Calculated properties

Gd2OS2 (No. 14); DFT-r2SCAN; largest spin moment within a sphere: 6.86 μB; best other order less best altermagnet: -0.2 meV per magnetic atom